Q: What does PBE give for an ultrathin sheet of CuCoSeTe?
A: The net spin moment is 0.64 μB/atom.

Task: estimate the PBE result for La₂RuVO₆ [No. 123] (remark: doubtful).
Answer: net spin moment 0.10 μB/atom

Q: What does r2SCAN give for CoCuAl [Fmmm]?
A: The net spin moment is 0.45 μB/atom.

Q: What does PBE give for LaAgV₂O₆ [No. 123] (at 4 GPa)?
A: The net spin moment is 0.19 μB/atom.

Task: estimate the optB88-vdW result for MnFePtNi₉ [No. 156].
Answer: net spin moment 0.99 μB/atom

Task: estimate the PBEsol result for Mn₂FePdNi₁₂ [No. 47].
Answer: net spin moment 1.01 μB/atom

In the lab, unstrained Ni3Fe (Cu3Au type, Pm-3m) shows a saturation moment per atom of 1.2 μB (0 K, ordered state).
Q: What does r2SCAN give for Ni₃Fe [No. 59] (+3% biaxial strain in the (001) plane)?
A: The net spin moment is 1.29 μB/atom.

Task: estimate the PBE result for MnO2 [I4/m] (spins ferromagnetic).
Answer: net spin moment 1.00 μB/atom